First-principles data

We ran r2SCAN on SrIrIn₄ (Pmma) and found that its density of states within about 0.4 eV of the Fermi level is 0.284 states/eV per atom. We ran r2SCAN+D4 on a sheet of Sb6SSe3Te5 (Cm) (2 layers) and found that its computed smallest direct gap is 0.582 eV.